First-principles data

When C2 dissociation (C2* → 2 C*) on the mixed Si/Ti termination of Ti5Si3(0001) is calculated with RPBE//rev-vdW-DF2 (remark: not checked against measurements; the program warned about an electronic state; an adsorbed atom has sunk below the surface), the reaction energy relative to isolated adsorbed species, without coadsorbate interactions is -3.43 eV.
When the reaction Zr-O + H2 → Zr-H + H-O of one molecule with one Zr-O bond in amorphous Zr2Al2O7 (at one 2.21 Å bond picked as typical, with the attacked Zr bonded to 7 O, and the leaving O to 2 Al and 1 Zr at angles of 97° and 139° to the bond) is calculated with transition-state theory on r²SCAN+rVV10 (remark: not checked against measurements; a learned potential made the glass; may be several orders of magnitude too high; the search is unsure in glasses with a metal; rough, as the saddle's unstable mode wasn't resolved; the attacked bond doesn't fully break; a higher saddle may lie on the way; no tunnelling or back reaction), the log₁₀ k_eff (effective rate per bond in s⁻¹, equilibrium with 1 bar gas, 25 °C) is -37.2.
When gaseous Ru(chd)(CO)3 (name: tricarbonyl(1,3-cyclohexadiene)ruthenium) is calculated with binary-encounter-Bethe (BEB) theory on G0W0 levels//ωB97X-D3(BJ) (remark: not checked against measurements), the peak value of the total electron ionisation cross-section Q_ion is 30.5 Å² and the electron energy E_max at peak ionization cross section is 79 eV.
When an O atom (bonded to 2 In and 2 Zn; 3.27 Å from the defect) at an O vacancy holding one H (charge -1; as H on metal; the missing O was bonded to 1 In and 2 Zn; nearest metals Zn at 1.9 Å, Zn at 2.0 Å, In at 2.4 Å, In at 2.7 Å and Zn at 2.8 Å) in amorphous indium gallium zinc oxide with an atomic ratio of In:Ga:Zn = 5:1:6 is calculated with HSE06 on r²SCAN geometries (remark: such values missed their lab check; a learned potential made the glass; metals trap two of the electrons, and in HSE06 such forms are almost never as stable as charge +1), the ¹⁷O quadrupole coupling constant (C_Q) is -4.30 MHz.
When an O atom (bonded to 1 Ga and 3 Zn; 3.55 Å from the defect) at interstitial H (charge +1; as a hydroxyl; nearest metals Ga at 2.4 Å, Zn at 2.5 Å, Zn at 2.6 Å, Zn at 2.8 Å and Ga at 2.9 Å) in amorphous ternary oxide containing gallium and zinc in a mole ratio of 1 to 2 is calculated with r²SCAN (remark: not checked against measurements; a learned potential made the glass; includes a lasting rearrangement of the glass; without the cell's charged background, about 0.2 eV higher per unit of positive charge; with the core hole its sign may differ), the initial-state ΔBE(O 1s) vs. the O mean in the defect-free film is 0.18 eV and the O 1s binding energy shift in the initial-state approximation, relative to the same atom without the defect is 0.17 eV.
We ran HSE on the La-Ta pair (LaHf–TaHf) in monoclinic hafnium dioxide (in its lowest form at each charge) (remark: not checked against measurements) and found that its acceptor ionization energy (0/−1) is 4.77 eV, its pressure dependence of the (0/-1) level above EV, d(ET − EV)/dP is 11 meV/GPa and its pressure coefficient of the (0/-1) transition level relative to the conduction band, as depth below the CBM is -10 meV/GPa.
We ran transition-state theory on PBEsol on a single Sn adatom on the Hf(0001) surface (remark: the same calculation in r2SCAN+rVV10 missed its lab check on barriers) and found that its hopping rate per path in the easiest direction at 25 °C is 2.6e+09 s⁻¹, its hopping rate per path in the easiest direction at 100 °C is 9.6e+09 s⁻¹ and its hopping rate per path in the easiest direction at 250 °C is 4.3e+10 s⁻¹.
We ran r²SCAN+rVV10//rev-vdW-DF2 on the reaction Rh(Me-amd)(CO)2* → Rh(CO)2* + Me-amd* on Rh(111) precovered with 10.2 H per nm² (1.57 nm² cell, Me-amd: N,N'-dimethylacetamidinate) (remark: the same calculation in rev-vdW-DF2 missed its lab check on clean surfaces' barriers; a ligand is bound by another atom than usual; the barrier may be far too high, as the path may not begin at the reactant's lowest pose; DFT didn't follow the whole path; the slab's lower magnetic state isn't used) and found that its activation barrier relative to the adsorbed reactant is 0.34 eV.
We ran r²SCAN on an extra O atom in amorphous W64B20N16 (in one cell, at the highest saddle of the easiest endless path, with nearby atoms W 1.97, W 2.02, W 2.05, W 2.36 Å away, without zero-point energy) (remark: not checked against measurements; for H in metallic glasses such barriers are mostly above the measured ones; a learned potential made the glass) and found that its permeation activation energy (per atom, referenced to gas-phase triplet O2) is -0.22 eV and its Ea,diff is 2.15 eV.
When an intact Ga-O bond near the interface of amorphous SiO2 on (-201) β-Ga2O3 (0.0 Å into the β-Ga2O3 from interface 1, total charge 0, reaction: Ga-O + H2O → Ga-OH + H-O) is calculated with HISS (remark: one path at one site in one model; the bonds that change differ from those named; not checked against measurements), the forward energy barrier is 0.21 eV, the reverse activation energy is 0.82 eV and the EFS − EIS is -0.61 eV.
When the band of the Hf-Cl stretch of Cl bonded to Hf (the higher in wavenumber of 2 such; one mode per cell) at the reacting site before the step O-H* + O-HfCl3* → (O)2HfCl2* + HCl (earlier: HfCl4 binds at O-H and loses Cl as HCl) on amorphous InGaZnO4 surface with 6.9 OH groups per nm² (1.2 nm² cell) is calculated with rev-vdW-DF2 (remark: such values missed their lab check in r2SCAN+rVV10; one small patch, and a learned potential made the glass), the harmonic frequency is 377 cm^-1.
We ran HSE on the W-vacancy pair (WHf–VO) in ordered Hf0.5Zr0.5O2 [Pc] (polar orthorhombic phase, Hf and Zr in alternate (001) planes, charge +3, spin 1/2, on the O site with 2 Hf and 2 Zr at a mean 2.19 Å, about C1 symmetry, nucleus: O with 1 W at 1.81 Å, 1 Hf at 2.38 Å and 1 Zr at 2.40 Å, 1.81 Å from the atom with the most spin) and found that its isotropic ¹⁷O hyperfine constant A_iso is 4.12 MHz, its ¹⁷O dipolar hyperfine coupling T (A∥ = a_iso + 2T) is -2.25 MHz, its integrated spin magnetization in the atom's Voronoi volume is -0.010 electrons, its PAW-sphere s spin population of the atom is -0.001 electrons and its local p-channel spin population (PAW-sphere projection) is -0.027 electrons.